optB88-vdW on rev-vdW-DF2 geometries predicts that an ordered monolayer of the phosphonic acid C18H39O3P (R-PO(OH)2 → RPO3H* + ½ H2, R = octadecyl) on bare Ir(111) surface (coverage 5.24 molecules nm⁻², 1 per surface cell) (remark: not checked against measurements; a thicker slab probably binds a little more strongly) has a reaction energy per molecule (from the uncoated surface and the gas, negative if favourable) of -3.27 eV.
RPBE on rescaled r2SCAN geometries predicts that the Si-N pair (Si on Ru's site and interstitial N) in hexagonal Ru in P6₃/mmc, no. 194 (96-atom host supercell, defects separated by 1.71 Å, no host atom adjacent to both, 4 ruthenium atoms next to the nitrogen) (remark: not checked against measurements; the interaction reaches far, so further shells and periodic images may matter) has a binding energy (positive if they attract) of 0.448 eV.
rev-vdW-DF2//r2SCAN+rVV10 gives the reaction HF(g) → F(surface) + 1/2 H2(g) on initially bare Rh(111), after adsorbing 4.0 F per nm² (0.75 nm² cell) (remark: r2SCAN+rVV10 missed its lab check; r2SCAN+rVV10's magnetism here may be an artefact) a mean reaction energy (from zero up to this coverage) of 0.13 eV.
DD-PBE0 gives O_i in amorphous InGaZnO₄ with a low mass density of 5.53 g/cm³ (at a site where it rests at charge 0 as a peroxide ion, with O bonded to Zn at 2.00 Å, Ga at 2.05 Å, In at 2.38 Å, and O bonded to Zn at 1.97 Å, Zn at 2.11 Å) (remark: a learned potential made the glass; not checked against measurements, and a related check on crystals missed; a single hole may be bound too weakly; one site in one model; includes a lasting rearrangement of the glass) an effective correlation energy U of -0.27 eV.
r2SCAN meta-GGA gives a nearest-neighbor N_O–v_O pair in zircon (O₄SiZr) (q = +3) (remark: such values missed their lab check) an initial-state O 1s binding-energy shift from the perfect crystal (one atom 4.0 Å from the defect's centre, the lower in value of 2 sorts there) of 0.72 eV, an initial-state O 1s binding-energy shift from the perfect crystal (one atom 4.0 Å from the defect's centre, the higher in value of 2 sorts there) of 1.12 eV and an initial-state O 1s binding-energy shift from the perfect crystal (one atom 5.3 Å from the defect's centre) of 1.63 eV.
r2SCAN ΔSCF gives an O atom (of a hydroxyl; neighbours Zn at 2.06 Å (which has 4 O), In at 2.21 Å (5 O), In at 2.46 Å (6 O); H at 0.972 Å; 0.97 Å from the defect) at an O vacancy holding two H (charge +2; as one H on metal and a hydroxyl; the missing O was bonded to 3 In; nearest metals In at 2.0 Å, In at 2.1 Å, In at 2.3 Å, Zn at 3.4 Å and In at 3.6 Å) in amorphous In-Zn oxide (In:Zn = 5:1) (remark: a learned potential made the glass; without the cell's charged background, about 0.2 eV higher per unit of positive charge) a core-level O 1s binding-energy shift (relative to its element's mean in the defect-free film) of 1.84 eV.
r2SCAN+rVV10 gives a neutral P atom on As's site in +3.0% biaxially strained clean GaAs(110) (1.44 nm² slab cell) a Bader charge of the P atom (in the top atomic layer) of -0.80 e, a Bader charge of the P atom (in the second atomic layer) of -0.90 e, a Bader charge of the P atom (in the third atomic layer) of -0.89 e, a Bader charge of the P atom (in the fourth atomic layer) of -0.89 e and a Bader charge of the P atom (in the sixth atomic layer) of -0.89 e.
r2SCAN meta-GGA predicts that B trapped at a vacancy of V in VSi2 in P6222 (B next to 4 Si and 3 V) (remark: rough, from a coarse k-mesh) has a relaxation volume of 6.1 Å³.
r2SCAN + T-matrix and Boltzmann transport predicts that a Ta_Ga center in AsGa (q = +2, n_def = 1 × 10²⁰ cm⁻³, no scattering by free carriers) (remark: this method missed its lab check on dopants that give free carriers; the defect's scattering is probably a little low) has a mean phonon-defect scattering rate from the force-constant change alone (0.5 THz) of 0.056 ns⁻¹, a mean phonon-defect scattering rate from the force-constant change alone (1 THz) of 1.2 ns⁻¹, a mean phonon-defect scattering rate from the force-constant change alone (1.5 THz) of 9.8 ns⁻¹, a mean phonon-defect scattering rate from the force-constant change alone (2 THz) of 43 ns⁻¹, a mean phonon-defect scattering rate from the force-constant change alone (3 THz) of 47 ns⁻¹ and a mean phonon-defect scattering rate from the force-constant change alone (4 THz) of 36 ns⁻¹.
r2SCAN+rVV10 gives a substrate-free HfO₂ film 8 cation layers thick, cut parallel to the (011) plane of the non-polar Pbcn crystal (Miller indices referred to a 4.9 × 5.7 × 5.2 Å cell, 3 H₂O adsorbed per 38 Å² surface cell on each side) (remark: not checked against measurements; sensitive to the arrangement of H; the k-mesh can miss a band edge) an ionisation energy (mean of both faces) of 6.59 eV, an electron affinity (mean of both faces) of 1.31 eV and a calculated band gap (counting any surface states) of 5.28 eV.
optB88-vdW//rev-vdW-DF2 predicts that Al(CH₃)₂F adsorbed on the Pt(111) surface (remark: the same calculation in rev-vdW-DF2 missed its lab check; a bond is so stretched that an adsorbate may be little more than its pieces) has an adsorption energy (negative if bound) of -2.30 eV and a formation energy (against Al(s), CH4(g), HF(g) and H2(g)) of -2.64 eV.
HSE06 hybrid DFT gives substitutional defect Co_Zr in an unsupported 1T-ZrSe₂ sheet one monolayer thick (remark: such sites, shapes and spins missed their lab check) a net spin moment (charge -2) of 3 μB, a distance from the Co atom to its nearest neighbour, Se (charge -2) of 2.69 Å and a Bader charge of the Co atom (charge -2) of 0.95 e.
r2SCAN meta-GGA predicts that an In atom (bonded to 5 O; 3.57 Å from the defect) at an O vacancy (charge +2; the missing O was bonded to 1 In and 3 Zn; nearest metals Zn at 2.0 Å, Zn at 2.2 Å, Zn at 2.5 Å, In at 2.6 Å and In at 3.3 Å) in amorphous In-Zn oxide (In:Zn = 1:5) (remark: such values missed their lab check, which had only other elements; a learned potential made the glass) has a quadrupole coupling C_Q of ¹¹⁵In of -226 MHz and a field-gradient asymmetry η of 0.39.
HSE06 hybrid DFT gives a nearest-neighbor B_C–O_C pair in cubic C in Fd-3m, no. 227 (charge 0, spin 1/2, about Cs symmetry, nucleus: O with 2 C at 1.48 Å and 1 B at 1.58 Å, part of the defect, 2.1 Å from the atom with the most spin) a net p spin on the atom (in its PAW sphere) of 0.058 electrons.
DFT (PBEsol) gives the band of the wag of CH2 bonded to C and Zn (mixed with the rock of CH3 bonded to C; one mode per cell) at the reacting site after the step Hf-O-H* + ZnEt2 → Hf-O-ZnEt* + C2H6 (earlier: HfCl4 binds at O-H and loses Cl as HCl, then H2O replaces the grafted group's Cl with OH, releasing HCl (three times)) on α-cristobalite SiO₂(101) with a single-silanol density of 4.9 nm⁻² (lateral cell size 1.6 nm²) (remark: such values missed their lab check in r2SCAN+rVV10; another conformer than in r2SCAN+rVV10; the product may have lower forms) a harmonic wavenumber of 1158 cm-1.
r2SCAN meta-GGA gives an O atom (bonded to 2 Ga and 1 Zn; 3.12 Å from the defect) at an O vacancy (charge +2; the missing O was bonded to 2 Ga and 1 Zn; nearest metals Ga at 2.7 Å, Ga at 3.2 Å, Ga at 3.3 Å, Zn at 3.4 Å and Ga at 3.5 Å) in amorphous GaZnO_x (Ga/Zn = 1/1) (remark: such values missed their lab check; a learned potential made the glass; includes a lasting rearrangement of the glass) a quadrupole coupling C_Q of ¹⁷O of 4.42 MHz and a field-gradient asymmetry η of 0.31.
r2SCAN+rVV10 predicts that a rearranged form of fluorinated α-Al2O3(1-102), with terminal F and bridging F, after replacing 2.5 O per nm² by 2 F each (lateral cell area of 1.22 nm²) (remark: a rebuilt layer, which a real surface needn't reach) has a mean Bader charge (added F bonded to 2 Al) of -0.89 e and a mean F-Al bond length (added F bonded to 2 Al) of 1.818 Å.
r2SCAN meta-GGA gives a Zn atom (bonded to 4 O; 2.30 Å from the defect) at interstitial H (charge +1; as a hydroxyl; nearest metals Zn at 2.2 Å, Zn at 2.3 Å, Zn at 2.5 Å, Zn at 2.7 Å and Zn at 2.7 Å) in amorphous In-Zn oxide (In:Zn = 1:3) (remark: such values missed their lab check; a learned potential made the glass; the sign means little, as η is near 1) a quadrupole coupling C_Q of ⁶⁷Zn of -16.9 MHz and a field-gradient asymmetry η of 0.90.
CCSD(T)//ωB97X-D3(BJ) gives the gas-phase dissociation SiF2(NHtBu) → SiF2 + NHtBu (remark: not checked against measurements) a bond dissociation energy at 0 K of 2.33 eV.
r2SCAN meta-GGA predicts that an H atom (neighbours Zn at 1.62 Å (which has 3 O), In at 1.84 Å (4 O); nearest O at 2.44 and 2.70 Å) at an O vacancy with one H 2.9 Å away (charge 0; as H on metal; the missing O was bonded to 3 In; the metals nearest to the vacant site are In at 2.1 Å, In at 2.5 Å, In at 2.6 Å, Ga at 2.7 Å and Ga at 3.1 Å) in amorphous 2:1:3 indium-gallium-zinc oxide (remark: not checked against measurements; a learned potential made the glass; the structure isn't a minimum in HSE06; it may ionize in a larger cell; this form is never the stable one in HSE06) has an isotropic ¹H hyperfine coupling of 34 MHz, a principal ¹H hyperfine value (smallest in size) of 32.3 MHz, a principal ¹H hyperfine value (middle in size) of 32.6 MHz and a principal ¹H hyperfine value (largest in size) of 37.1 MHz.
r2SCAN molecular dynamics predicts that the recoil ejection of N from the surface of GaN(0001) partially F-terminated, 3 F to every 4 top-layer Ga (11.44 eV N recoil perpendicular to and away from the surface, site 2.34 Å below the outermost atom, 4 N–Ga surface bonds, cell area 1.05 nm², 0 K, one run) has a magnetic moment within the N's atomic spheres (at 56.39 fs) of 1.84 μB and a magnetic moment within the N's atomic spheres (at 71.01 fs) of 1.89 μB.
LAK on r2SCAN geometries predicts that a Zn atom (bonded to 4 O at 1.92 to 2.03 Å) in amorphous Ga-Zn oxide (Ga:Zn = 1:5) (defect-free, quenched sample 6) (remark: such values missed their lab check; a learned potential made the glass) has a quadrupole coupling C_Q of ⁶⁷Zn of 11.2 MHz.
G0W0@ωB97X-D3(BJ)//ωB97X-D3(BJ) predicts that gaseous Si3Cl8 (name: octachlorotrisilane) has a binding energy of occupied level 7 (counted from the highest, with levels of like energy grouped) of 13.3 eV, a binding energy of occupied level 8 (counted from the highest, with levels of like energy grouped) of 14.5 eV, a binding energy of occupied level 9 (counted from the highest, with levels of like energy grouped) of 14.6 eV, a binding energy of occupied level 10 (counted from the highest, with levels of like energy grouped) of 15.0 eV, a binding energy of occupied level 11 (counted from the highest, with levels of like energy grouped) of 17.1 eV and a binding energy of occupied level 12 (counted from the highest, with levels of like energy grouped) of 18.0 eV.
ωB97M-V//r2SCAN+rVV10 predicts that the reaction N-MoF5* + NH3 + NH3 → N-MoF4(NH2)* + NH3·HF (co-reactant's ligand exchange; following N-H* + MoF6 → N-MoF5* + HF; the grafted Mo is bonded to one N of the surface; one surface proton has also moved) on β-Si₃N₄(0001) surface with 6.0 NH₂/nm² and 6.0 NH/nm² (1.50 nm² slab cell) (remark: r2SCAN+rVV10 missed its lab check on barriers; the relay never takes the proton) has an activation barrier (largest rise from a minimum to a saddle) of 0.75 eV.